DFT results

Compound  Symmetry  Theory  Δa/a (%) per 1% ΔV/V  Percentage change in lattice constant c for a volume change of 1%
CuSb2Ti5  I4/mcm  r²SCAN  0.29  0.41